Simulation summary

Within AM05, neutral N at an interstitial site in AlB2-type NbB2 [P6/mmm, hexagonal] (24-atom host supercell) is found to have a N(E) within ~0.4 eV of E_F of 0.319 states/eV per atom.
AgTeSe2 [I4/mmm, tetragonal] was studied in r2SCAN (remark: doubtful), where its N(E) within ~0.4 eV of E_F equals 0.468 states/eV per atom.
Li4Pt4ZnGa7 [Fd-3m, cubic] (dopants on mutually distant sites) was studied in PBE (remark: doubtful), where its N(E) within ~0.4 eV of E_F equals 0.240 states/eV per atom.
In4P3N [P-43m, cubic] was studied in PBEsol (remark: doubtful), where its N(E) within ~0.4 eV of E_F equals 0.060 states/eV per atom.